Computed values

Q: What does MVS give for rhombohedral AlInZn$_3$Se$_6$ [R3, rhombohedral] (biaxially strained by +3% in the (0001) plane)?
A: The m$_h$* (harmonic average over directions) is 0.661 mₑ.

Q: What does GGA-PBEsol give for tetragonal Sn$_2$CaPbO$_6$ [P4/mmm, tetragonal] (remark: doubtful)?
A: The m$_h$* (harmonic average over directions) is 1.416 mₑ.

Task: estimate the r²SCAN+D3(BJ) result for monoclinic Sn$_2$HfS$_6$ [C2/m, monoclinic].
Answer: m$_h$* (harmonic average over directions) 0.755 mₑ

Q: What does r²SCAN+D3(BJ) give for monoclinic GaAlTe$_2$ [Cm, monoclinic]?
A: The m$_h$* (harmonic average over directions) is 0.308 mₑ.

Task: estimate the rev-vdW-DF2 result for α-nitrogen [Pa$\bar{3}$, cubic] (remark: doubtful: the pseudopotential, basis or grid may have caused an error).
Answer: m$_h$* (harmonic average over directions) 7.375 mₑ

Q: What does TASK give for Y2GaAlN4 [C2/m] (+1% uniaxial strain along [010])?
A: The m$_h$* (harmonic average over directions) is 0.606 mₑ.

Q: What does r²SCAN give for monoclinic HfPbSiO$_5$ [C2/c, monoclinic] (biaxially strained by -1.5% in the (100) plane)?
A: The m$_h$* (harmonic average over directions) is 1.085 mₑ, the energy relative to the unstrained structure is 6.881 meV/atom and the ⟨σ$_∥$⟩ (tension positive) is -5.230 GPa.

Q: What does PBEsol+D3 give for KSbBr4 [C2/m]?
A: The m$_h$* (harmonic average over directions) is 0.715 mₑ, the polycrystalline shear modulus in the Voigt-Reuss-Hill approximation is 9.50 GPa, the polycrystalline Young's modulus (Hill) is 25.12 GPa and the ν$_{VRH}$ is 0.322.

Q: What does vdW-DF-cx give for brannerite-type zinc metavanadate [C2/m, monoclinic] ([001] axis strained uniaxially by +2%)?
A: The m$_h$* (harmonic average over directions) is 1.312 mₑ.

Task: estimate the LAK result for rhombohedral BiInKCs [R3m, rhombohedral] (at 0.5 GPa).
Answer: m$_h$* (harmonic average over directions) 0.573 mₑ

Q: What does r²SCAN give for NaAgTlPO4 [I-4]?
A: The m$_h$* (harmonic average over directions) is 2.036 mₑ.

Q: What does rev-vdW-DF2 give for trigonal Mo$_2$HfS$_8$ [P$\bar{3}$m1, trigonal] (remark: doubtful: it relaxed to a cell whose proportions differ from the given one's by over 8%)?
A: The m$_h$* (harmonic average over directions) is 0.669 mₑ.

Q: What does r²SCAN give for Co2BiAsS2 [P21] (on the lattice of Ir2BiAsS2)?
A: The m$_h$* (harmonic average over directions) is 0.555 mₑ.

Task: estimate the GGA-PBEsol result for monoclinic TiZrThO$_6$ [Cm, monoclinic] ([100] axis strained uniaxially by +1.6%).
Answer: m$_h$* (harmonic average over directions) 1.446 mₑ, energy relative to the unstrained structure 1.705 meV/atom and uniaxial stress (+ tensile, − compressive) 2.560 GPa

Q: What does DFT-LDA give for monoclinic TiRb$_2$Br$_4$I$_2$ [C2/m, monoclinic]?
A: The m$_h$* (harmonic average over directions) is 1.194 mₑ.

Task: estimate the SCAN+rVV10 result for rhombohedral Sr$_2$TeBr$_2$ [R$\bar{3}$m, rhombohedral].
Answer: m$_h$* (harmonic average over directions) 0.734 mₑ

Task: estimate the HSE06+D3 result for rhombohedral H$_6$SeSBr$_2$ [R3m, rhombohedral] (remark: doubtful).
Answer: m$_h$* (harmonic average over directions) 0.808 mₑ

Q: What does mBJ give for tetragonal B$_2$GaAl$_2$N$_5$ [I$\bar{4}$m2, tetragonal]?
A: The m$_h$* (harmonic average over directions) is 1.138 mₑ.

Q: What does r²SCAN+rVV10 give for trigonal Zn$_4$Hg$_3$CdTe$_8$ [P3m1, trigonal]?
A: The m$_h$* (harmonic average over directions) is 0.154 mₑ.

Q: What does HISS give for C9H5N [P-1] (remark: doubtful)?
A: The m$_h$* (harmonic average over directions) is 3.090 mₑ.

Task: estimate the r²SCAN result for La2Hf2O7 [P21] (remark: doubtful: two programs disagree under PBEsol).
Answer: m$_h$* (harmonic average over directions) 1.721 mₑ

Q: What does rev-vdW-DF2 give for t-selenium (remark: doubtful: it relaxed to a cell whose proportions differ from the given one's by over 8%)?
A: The m$_h$* (harmonic average over directions) is 0.248 mₑ.
When it is measured, the hole mass is 1.4 m_e (trigonal, density-of-states).

Q: What does DFT-LDA give for InTlF6 [R-3] (remark: doubtful: it relaxed to a cell whose proportions differ from the given one's by over 8%)?
A: The m$_h$* (harmonic average over directions) is 2.641 mₑ.

Q: What does vdW-DF3-opt2 give for CsGeO6Cl [P312] (remark: doubtful)?
A: The m$_h$* (harmonic average over directions) is 5.274 mₑ.

Task: estimate the GGA-PBEsol result for monoclinic NbCa$_2$N$_3$ [C2/c, monoclinic] (biaxially strained by -3% in the (010) plane).
Answer: m$_h$* (harmonic average over directions) 1.506 mₑ, energy relative to the unstrained structure 14.57 meV/atom and ⟨σ$_∥$⟩ (tension positive) -4.970 GPa

Task: estimate the r²SCAN+D3(BJ) result for C5H5BrClN [Pca21] (at 1 GPa) (remark: doubtful).
Answer: m$_h$* (harmonic average over directions) 3.668 mₑ

Q: What does r²SCAN give for Sr2OPo [P4/nmm]?
A: The m$_h$* (harmonic average over directions) is 0.615 mₑ, the polycrystalline shear modulus in the Voigt-Reuss-Hill approximation is 21.20 GPa, the polycrystalline Young's modulus (Hill) is 54.84 GPa, the C$_{11}$ is 73.82 GPa and the C$_{12}$ is 58.13 GPa.

Task: estimate the r²SCAN+D3(BJ) result for orthorhombic CFN [Pmmn, orthorhombic].
Answer: m$_h$* (harmonic average over directions) 2.607 mₑ

Task: estimate the r²SCAN result for monoclinic Al$_4$GaBP$_6$ [Cm, monoclinic] (+3% uniaxial deformation along [010], cell otherwise fixed).
Answer: m$_h$* (harmonic average over directions) 0.403 mₑ, energy relative to the unstrained structure 8.593 meV/atom and uniaxial stress (+ tensile, − compressive) 4.760 GPa

Q: What does rSCAN give for tetragonal silicon disulfide [I$\bar{4}$2d, tetragonal]?
A: The m$_h$* (harmonic average over directions) is 1.128 mₑ.

Task: estimate the DFT-LDA result for monoclinic C$_{10}$H$_8$BrSb$_3$O$_2$ [P2$_1$/m, monoclinic].
Answer: m$_h$* (harmonic average over directions) 0.661 mₑ

Task: estimate the r²SCAN result for monoclinic Ge$_2$TeS$_3$ [C2, monoclinic] (+1% uniaxial deformation along [010], cell otherwise fixed) (remark: doubtful).
Answer: m$_h$* (harmonic average over directions) 1.414 mₑ